First-principles data

α-Al2O3 (R-3c), Y on Al's site next to a vacancy of Al, charge 0, spin 1/2, about C1 symmetry, nucleus: O with 3 Al at 1.87 to 1.98 Å, with the most spin
functional: HSE
remark: a lower, rearranged state exists
PAW-sphere p spin population of the atom: 0.661 electrons

monoclinic HfO2, Lu(Hf)-Ta(Hf) associate, charge -1, spin 1/2, about C1 symmetry, nucleus: O with 1 Ta at 2.03 Å and 2 Hf at 2.07 to 2.12 Å, 2.03 Å from the atom with the most spin
functional: HSE
PAW-sphere p spin population of the atom: 0.002 electrons

beta-Si3N4 (P63/m), Cd on Si's site, charge 0, spin 1, about Cs symmetry, nucleus: N with 3 Si at 1.72 to 1.73 Å, 4.8 Å from the atom with the most spin, mean of 2 alike
functional: HSE
PAW-sphere p spin population of the atom: 0.041 electrons

antiferrodistortive O3SrTi, Ni(Ti) center, charge -1, spin 1/2, about C1 symmetry, nucleus: O with 1 Ni at 1.91 Å, 1 Ti at 1.99 Å and 4 Sr at 2.62 to 2.80 Å, 1.91 Å from the atom with the most spin
functional: HSE
remark: some of the distortion may be the host's own
PAW-sphere p spin population of the atom: -0.028 electrons

c-BN, Be(B)-Mg(B) associate, charge -1, spin 1/2, about Cs symmetry, nucleus: N with 2 B at 1.49 Å, 1 Be at 1.64 Å and 1 Mg at 1.85 Å, with the most spin
functional: HSE
PAW-sphere p spin population of the atom: 0.413 electrons

wurtzite ZnO (P63mc), In on Zn's site next to N on O's site, charge +1, spin 1/2, about C1 symmetry, nucleus: O with 4 Zn at 1.96 to 2.05 Å, 3.19 Å from the atom with the most spin
functional: HSE
PAW-sphere p spin population of the atom: 0.040 electrons

magnesium oxide MgO, Li(Mg) center, charge +1, spin 1, about Cs symmetry, nucleus: O with 5 Mg at 2.07 to 2.15 Å and 1 Li at 2.15 Å, 2.94 Å from the atom with the most spin
functional: HSE
remark: HSE06, which gave the structure, may spread the hole too far
PAW-sphere p spin population of the atom: 0.178 electrons

aluminum nitride AlN, Ge(Al)-O(N) associate, charge -1, spin 1/2, about C1 symmetry, nucleus: N with 4 Al at 1.88 to 1.90 Å, 3.47 Å from the atom with the most spin
functional: HSE
remark: this charge is never the stable one
PAW-sphere p spin population of the atom: 0.017 electrons

hafnon (HfO4Si), F(O)-N(O) associate, charge +1, spin 1/2, about Cs symmetry, nucleus: N with 1 Si at 1.74 Å and 2 Hf at 2.19 to 2.28 Å, part of the defect and with the most spin
functional: HSE
PAW-sphere p spin population of the atom: 0.541 electrons

monoclinic ZrO2 (P21/c), Al on Zr's site next to Ge on Zr's site, charge 0, spin 1/2, about C1 symmetry, nucleus: O with 4 Zr at 2.13 to 2.29 Å, 2.83 Å from the atom with the most spin
functional: HSE
remark: a lower, rearranged state exists
PAW-sphere p spin population of the atom: 0.012 electrons

wurtzite GaN (P63mc), Be on Ga's site next to a vacancy of Ga, charge -2, spin 1, about C1 symmetry, nucleus: N with 3 Ga at 1.92 to 1.93 Å, 3.63 Å from the atom with the most spin
functional: HSE
PAW-sphere p spin population of the atom: 0.538 electrons

monoclinic Ga2O3, C(O)-Fe(Ga) associate, charge +1, spin 2, on the Ga site with 6 O at a mean 2.00 Å and the O site with 3 Ga at a mean 1.87 Å, about Cs symmetry, nucleus: O with 2 Ga at 1.84 to 1.95 Å and 1 Fe at 1.93 Å, 1.93 Å from the atom with the most spin, mean of 2 alike
functional: HSE
remark: may be spin-contaminated
PAW-sphere p spin population of the atom: 0.099 electrons

rutile O2Ti (P42/mnm), Co(Ti) center, charge +2, spin 3/2, about Cs symmetry, nucleus: O with 3 Ti at 1.94 to 1.97 Å, 3.31 Å from the atom with the most spin, mean of 2 alike
functional: HSE
remark: a lower, rearranged state exists
PAW-sphere p spin population of the atom: 0.017 electrons

bixbyite In2O3, Hf(In)-O(i) associate, charge 0, spin 1/2, on the In site with 6 O at a mean 2.19 Å, about C1 symmetry, nucleus: O with 3 In at 2.11 to 2.23 Å and 1 Hf at 2.16 Å, 2.49 Å from the atom with the most spin
functional: HSE
remark: this charge is never the stable one
PAW-sphere p spin population of the atom: 0.021 electrons

quartz (O2Si) (P3221), As(Si)-S(O) associate, charge 0, spin 1/2, about C1 symmetry, nucleus: O with 1 Si at 1.63 Å and 1 As at 1.75 Å, 3.2 Å from the atom with the most spin
functional: HSE
PAW-sphere p spin population of the atom: 0.018 electrons

quartz-type GeO2, F(O)-H(i) associate, charge +1, spin 1/2, about C1 symmetry, nucleus: O with 2 Ge at 1.75 to 1.76 Å, 1.76 Å from the atom with the most spin
functional: HSE
remark: this charge is never the stable one
PAW-sphere p spin population of the atom: 0.093 electrons